{"compound": "ScHfAg", "space_group": "Pnma", "system": "(110) surface, 8.5 Å film", "method": "r2SCAN", "surface energy [J/m2]": 1.63}